{"formula": "clean α-Al2O3(0001) surface", "case": "F atom (bonded to Mo; F-Mo 1.83 Å; one of 3 alike) of intact adsorbed MoF6, adsorbed at an areal density of 0.73/nm²", "xc": "r2SCAN ΔSCF on r2SCAN+rVV10 geometries", "remark": "its lab check passed, but had no case like this; partly dissociated, with a bond stretched by over 18%; at best metastable, as a reacted form is lower; a bond of the surface opens; less sure, as electrons probably drifted into a level that the hole pulls down", "F 1s core-level binding energy (CLBE, from the surface's pre-adsorption vacuum level, aligned to one measured peak) [eV]": 690.55}
{"formula": "bare m-HfO2(-111) surface", "case": "F atom (bonded to C; one of 5 alike) of intact adsorbed hexafluoroacetylacetone (enol), adsorbed at an areal density of 0.76/nm²", "xc": "PBEsol ΔSCF on r2SCAN+rVV10 geometries", "remark": "its lab check passed, but had no case like this; at best metastable, as a reacted form is lower", "F 1s core-level binding energy (CLBE, from the surface's pre-adsorption vacuum level, aligned to one measured peak) [eV]": 693.36}
{"formula": "α-cristobalite SiO2(101) slab with 4.9 Si-bound CH3 per nm² of surface", "case": "F atom (bonded to C of the surface) of reacted F2 (split into CH3F (with CH3 from the slab, with no bond to the surface) and F (on Si)), adsorbed at an areal density of 0.61/nm²", "xc": "PBEsol ΔSCF on r2SCAN+rVV10 geometries", "remark": "its lab check passed, but had no case like this; other products may be lower", "F 1s core-level binding energy (CLBE, from the surface's pre-adsorption vacuum level, aligned to one measured peak) [eV]": 691.52}
{"formula": "β-Si3N4(0001) termination carrying 6.0 NH2 + 6.0 NH per nm²", "case": "F atom (bonded to Hf; accepting an H bond from N; one of 2 alike) of intact adsorbed HfF4, adsorbed at an areal density of 0.67/nm²", "xc": "HSE06 ΔSCF on r2SCAN+rVV10 geometries", "remark": "its lab check passed, but had no case like this", "F 1s core-level binding energy (CLBE, from the surface's pre-adsorption vacuum level, aligned to one measured peak) [eV]": 688.73}